PBEsol (partly with r2SCAN force constants) + T-matrix and Boltzmann transport predicts that a phosphorus dopant on a silicon site in beta-trisilicon tetranitride in P63/m (charge -1, P relaxed off the site, like an interstitial beside a vacancy, no free-carrier scattering, 1e20 defects/cm³, 300 K, relaxation-time approximation) (remark: the same calculation in r2SCAN missed its lab check on dopants that give free carriers; the defect's scattering is probably a little low; this method makes the pure crystal's conductivity far too high) has a cut-off frequency below which phonon modes account for 50% of the lattice heat conduction of 3.5 THz and a phonon mean free path (MFP) at which cumulative κ reaches 50% of the total of 290 nm.
CCSD(T)//ωB97X-D3(BJ) gives gaseous CF3CF2CH3 (name: 1,1,1,2,2-pentafluoropropane) an ionisation energy (vertical) of 13.15 eV and an adiabatic ionization energy (AIE) of 11.69 eV.
one-shot HSE06 on r2SCAN+rVV10 orbitals and geometries predicts that an isolated slab with 8 metal-atom layers built from bulk ferroelectric Pca21 Hf0.5Zr0.5O2 in the (101) orientation (polar axis c, Hf and Zr in alternate planes, at +1.5% biaxial strain, bare) (remark: not checked against measurements; it may have no barrier to the lower form; only metastable; the k-mesh can miss a band edge) has an electron affinity of the P+ face measured from the bulk EC of 0.77 eV and an electron affinity from the bulk CBM at the negative polar surface of 2.41 eV.
HSE gives a manganese dopant on a gallium site in monoclinic gallium sesquioxide (charge 0, spin 2, on the Ga site with 6 O at a mean 2.00 Å, about C1 symmetry, nucleus: O with 2 Ga at 1.81 to 1.90 Å and 1 Mn at 2.07 Å, 2.07 Å from the atom with the most spin) (remark: the sign means little, as η is near 1) a CQ(¹⁷O) of -4.44 MHz and an EFG asymmetry parameter η of 0.91.
RPBE predicts that S on Cu's site in Cu in Fm-3m (remark: not checked against measurements) has a formation energy relative to the most stable S site of 0.00 eV.
r2SCAN+rVV10 predicts that XeF2 adsorbed on α-cristobalite SiO2(101) with 2.4 OSiMe3 and 2.4 OH per nm² (coverage 0.61 per nm², intact) (remark: distant slab atoms move, so it may depend on the cell's size; one of several forms of this termination; at best metastable, as a reacted form is lower in r2SCAN+rVV10) has a deformation energy of the substrate of 0.20 eV, a distortion energy of the adsorbate, E_dist,ads of 0.03 eV, an interaction energy between the deformed adsorbate and the deformed surface of -0.84 eV, a ΔEc,nl on adsorption (nonlocal dispersion term) of -0.33 eV, a ΔZPE of adsorption of 0.02 eV and a highest normal-mode wavenumber of the adsorbate in the harmonic approximation of 530 cm⁻¹.
PBE0-D3(BJ)//ωB97X-D3(BJ) predicts that the gas-phase ion-pair formation e⁻ + Ta(SiMe3)F4 → Ta(SiMe3)F3⁺ + F⁻ + e⁻ (remark: not checked against measurements) has a thermochemical threshold at 0 K of 9.31 eV.
r2SCAN+rVV10//rev-vdW-DF2 predicts that the reaction H2* + Br* → HBr* + H* on Al/Sc-terminated Al3Sc(111) (remark: not checked against measurements) has a ΔE of reaction with adsorbates at infinite separation of 1.30 eV.
optB88-vdW//r2SCAN+rVV10 gives the reaction Mo(cht)(CO)3 → C10H7MoO3* + H* (by C-H scission, on the surface's metal atoms; Mo(cht)(CO)3 = tricarbonyl(cycloheptatriene)molybdenum) at a full inhibitor layer of butanal (bound by butanal → C4H7O* + ½ H2; 5.6 per nm²) on clean TiN(100) surface (1.78 nm² cell) (remark: not checked against measurements; a higher saddle may lie on the way) a transition-state energy referenced to the reactants at infinite separation of 3.12 eV and a TS energy on the inhibited surface relative to that on the uninhibited surface, each at its best site of 3.58 eV.
scalar-relativistic MP2 predicts that the Ti + Re system (two neutral atoms in free space) (lowest electronic state found, relative to the separate atoms) (remark: not checked against measurements; lacks spin-orbit coupling, which matters here) has a pair potential V(r) at r = 1 Å of 122.1 eV, a pair potential V(r) at r = 1.1 Å of 70.00 eV, a pair potential V(r) at r = 1.2 Å of 38.20 eV and a pair potential V(r) at r = 1.6 Å of -2.363 eV.
r2SCAN + Landauer transport gives the [1-10] asymmetric tilt boundary Σ3(11 11 -4)/(1 1 16) in BCC W (remark: this method missed its lab check; may not be converged) a RA product of 1.67 fΩ m², a mean electron reflection probability for incidence from the (11 11 -4) grain of 57.3 %, a mean electron reflection probability for incidence from the (1 1 16) grain of 60.2 % and a Landauer conductance per unit cross-sectional area of 0.3515 ×10¹⁵ S/m².
rev-vdW-DF2 predicts that Mo(CO)6* → Mo(CO)5* + CO* on Si-terminated tetragonal MoSi2(112) (remark: this method missed its lab check) has an intrinsic activation energy of the surface step, from the adsorbed reactant of 0.68 eV and an apparent activation energy relative to the gas-phase reactant of 0.14 eV.
PBE0-D3(BJ) gives the gas-phase reaction SiF3(OEt) → SiF3(OH) + C2H4 a magnitude of the imaginary vibrational frequency at the first-order saddle point of 1520 cm⁻¹, an interatomic distance between carbon and hydrogen in the transition state, for the bond that breaks of 1.277 angstrom, an interatomic distance between oxygen and carbon in the transition state, for the bond that breaks of 2.082 angstrom and an interatomic distance between oxygen and hydrogen in the transition state, for the bond that forms of 1.427 angstrom.
PBE0-D3(BJ)//ωB97X-D3(BJ) gives gaseous TaS (name: tantalum monosulfide) (remark: not checked against measurements; includes a large, rough spin-orbit shift; a ground state's spin is unsure) a vertical electron affinity of 1.22 eV and an adiabatic electron affinity EA_ad of 1.30 eV.
transition-state theory on rev-vdW-DF2//r2SCAN+rVV10 predicts that the reaction N-H* + WF6 → N-WF5* + HF (first ligand exchange) on AlN (10-10) surface, NH2:Al = 1:1 and H:N = 1:1 in the top layer, NH2 on Al and H on N (0.93 nm² cell) (remark: r2SCAN+rVV10 missed its lab check on barriers; other bonds change too) has a log10(rate/s⁻¹) per free site from the gas at 1 Torr, 200 °C of 4.0, a log10(rate/s⁻¹) per free site from the gas at 1 Torr, 300 °C of 3.4, a log10(rate/s⁻¹) per free site from the gas at 1 Torr, 400 °C of 3.0, a log10 of the rate coefficient in s⁻¹ for crossing the barrier out of the adsorbed state at 100 °C of 4.2, a log10 of the rate coefficient in s⁻¹ for crossing the barrier out of the adsorbed state at 200 °C of 6.2 and a log10 of the rate coefficient in s⁻¹ for crossing the barrier out of the adsorbed state at 300 °C of 7.4.
r2SCAN+rVV10 gives the etch step (*Ge)GeCl3 → *GeCl + GeCl2(g) (GeCl2 leaving; once the site has reacted with 2 HCl) on (111) surface of germanium with one Cl atop every top-layer Ge atom (1.25 nm² cell) (remark: includes the strain of a crowded layer) a new germanium–chlorine bond length in the product of 2.21 angstrom.
ωB97X-D3(BJ) gives gaseous Ni(PMe3)⁻ (doublet, in loosely held pieces, anion of: (trimethylphosphine)nickel) a distance between Ni and P of 4.699 angstrom.
a collision-limit estimate on PBE0-D3(BJ) gives the gas-phase reaction Si(CH2Ph)Cl3 → SiCl3 + CH2Ph (remark: not checked against measurements) an upper-bound log10 k(p→∞) at 200 °C, with k in s⁻¹ of -15.7, an upper-bound log10 k(p→∞) at 300 °C, with k in s⁻¹ of -9.4 and an upper-bound log10 k(p→∞) at 400 °C, with k in s⁻¹ of -5.0.
r2SCAN+rVV10 predicts that the reaction Cl* + H* → HCl(g) (recombinative desorption) at neighbouring atoms of two dimers in one row (Si-Cl and Si-H) on otherwise H-terminated Si0.5Ge0.5(001)-(2×1), coherently strained to Si (−2.0% strain) (2.36 nm² cell) (remark: one random arrangement of the alloy; the saddle may be that of another motion) has a R(Cl-H) in the transition-state geometry, new bond of 1.37 angstrom, a d(Si–H) at the TS (bond cleaved) of 2.11 angstrom, a d(Si–Cl) at the TS (bond cleaved) of 5.73 angstrom and a lower bound on the imaginary frequency of the transition state of 18 cm⁻¹.
HSE06 on r2SCAN+rVV10 geometries gives Ge-doped antipolar o-Hf0.5Zr0.5O2 (Pbca) with Ge on 6.25% of cation sites and 3.12% of O sites vacant without charge compensation (stress-free, one quasi-random Hf15Zr15Ge2O62 cell) (remark: not checked against measurements) a calculated band gap (counting any defect levels) of 3.78 eV.
r²SCAN gives an In atom (bonded to 5 O; 2.99 Å from the defect) at interstitial H (charge +1; as a hydroxyl; nearest metals In at 2.6 Å, In at 2.8 Å, In at 2.9 Å, In at 3.0 Å and Ga at 3.1 Å) in non-crystalline In–Ga–Zn oxide with [In]:[Ga]:[Zn] = 2:2:1 (remark: not checked against measurements; a learned potential made the glass; without the cell's charged background, about 0.2 eV higher per unit of positive charge; with the core hole its sign may differ) an initial-state chemical shift of the In 1s binding energy from its mean in the defect-free film of 0.41 eV and an In 1s binding energy shift in the initial-state approximation, relative to the same atom without the defect of 0.32 eV.
PBE0-D3(BJ) gives gaseous BH2(OH) a B-H internuclear separation (center-ligand) of 1.195 angstrom, a B-O internuclear separation (center-ligand) of 1.348 angstrom, an intrinsic atomic orbital charge on the central B of 0.18 e and a QTAIM atomic charge q(B) at the central atom of 2.06 e.
r²SCAN gives a Ga atom (bonded to 4 O at 1.85 to 1.92 Å) (the lower in coupling of 2 such) in amorphous In-Ga-Zn oxide (In:Ga:Zn = 4:2:3) (defect-free, quenched sample 2) (remark: such values missed their lab check; a learned potential made the glass) a C_Q(⁷¹Ga) of -20.7 MHz and an EFG asymmetry parameter η of 0.28.
rev-vdW-DF2//r2SCAN+rVV10 gives a neutral Sn atom on Si's site in H-saturated Si(001)-(2×1) with in-plane strain εxx = εyy = −3.0% (2.22 nm² cell) (remark: r2SCAN+rVV10 missed its lab check) a segregation energy from the ninth atomic layer to the top atomic layer (negative if favourable) of -0.28 eV, a segregation energy from the ninth atomic layer to the second atomic layer (negative if favourable) of -0.19 eV, a segregation energy from the ninth atomic layer to the third atomic layer (between the dimer rows) (negative if favourable) of -0.22 eV, a segregation energy from the ninth atomic layer to the third atomic layer (under a dimer row) (negative if favourable) of 0.00 eV, a segregation energy from the ninth atomic layer to the fourth atomic layer (between the dimer rows) (negative if favourable) of -0.20 eV and a segregation energy from the ninth atomic layer to the fourth atomic layer (under a dimer row) (negative if favourable) of 0.13 eV.
B2GP-PLYP-D3(BJ)//ωB97X-D3(BJ) gives the electron-induced dipolar dissociation of gaseous IrF2Cl into Cl⁻ and IrF2⁺ (remark: not checked against measurements) a thermochemical threshold at 0 K of 9.56 eV.
B2GP-PLYP-D3(BJ)//ωB97X-D3(BJ) gives the gas-phase dissociation RuCpH(CO)2 → RuH(CO)2 + Cp (remark: not checked against measurements) a 0 K bond dissociation energy of 5.00 eV.
CCSD(T)//ωB97X-D3(BJ) gives the gas-phase dissociative ionization e⁻ + MoF3(NH2) → MoF3 + NH2⁺ + 2 e⁻ (remark: not checked against measurements) a thermochemical threshold at 0 K of 14.00 eV.
scalar-relativistic r2SCAN gives the B + P system (two neutral atoms in free space) (lowest electronic state found, classical scattering by the repulsive part of the potential, P striking B at rest, by laboratory energy) (remark: not checked against measurements) a −(1/N)(dE/dx)_n at E = 387 eV of 262 eV Å², a −(1/N)(dE/dx)_n at E = 1160 eV of 382 eV Å², a −(1/N)(dE/dx)_n at E = 3865 eV of 516 eV Å² and a −(1/N)(dE/dx)_n at E = 11596 eV of 541 eV Å².
r2SCAN + dilute-defect thermodynamics with r2SCAN vibrations gives a vacancy on the aluminum sublattice in Al3Cu2 in P-3m1 (site of multiplicity 2 and symmetry 3m.) (remark: this method missed its lab check on diffusion in compounds) a log10 of the equilibrium defect site fraction (per lattice site) at 400 °C, on-stoichiometry of -6.5, a log10 ceq (per lattice site) at 400 °C, Al-rich by 0.2 at.% of -6.6 and a log10 ceq (per lattice site) at 400 °C, Cu-rich by 0.2 at.% of -6.4.
ωB97M-V without VV10//ωB97X-D3(BJ) predicts that gaseous TaOCl2 (name: dichlorooxotantalum) (remark: not checked against measurements) has a mean static electronic polarizability volume α′ of 10.4 Å^3.
transition-state theory on rev-vdW-DF2//r2SCAN+rVV10 gives the reaction SiMe2(NMe2)2 → SiMe2(NMe2)* + NMe2* (with further changes of bonds; SiMe2(NMe2)2 = bis(dimethylamino)dimethylsilane) on clean C54-TiSi2(001) (1.57 nm² cell, gas at 10 Pa) (remark: this method missed its lab check on sticking probabilities; a lower path may exist; other bonds change too; the product can fall back, so it assumes a further step that takes 1 s; the slab has a lower form) a log₁₀ of the net reaction rate per surface site (s⁻¹) at 150 °C, side reactions ignored of 4.2, a log₁₀ of the net reaction rate per surface site (s⁻¹) at 250 °C, side reactions ignored of 1.8, a log₁₀ of the net reaction rate per surface site (s⁻¹) at 350 °C, side reactions ignored of -0.9 and a log₁₀ of the net reaction rate per surface site (s⁻¹) at 450 °C, side reactions ignored of -2.9.
LAK on r2SCAN geometries predicts that GaAs (F-43m) with Ge on 1.56% of the Ga sites (3.4×10²⁰ cm⁻³) (periodic array of neutral dopants, at the undoped r2SCAN lattice, no spin-orbit coupling) (remark: not checked against measurements; the conduction band edge is ill-defined) has a doping-induced shift of the lowest level of the split conduction band edge of -0.206 eV, a spectral weight of the lowest level of the split conduction band edge of 48 %, a shift of the second-lowest split CBM level upon doping of 0.081 eV and a Bloch spectral weight of the next-to-lowest level of the split CB edge of 49 %.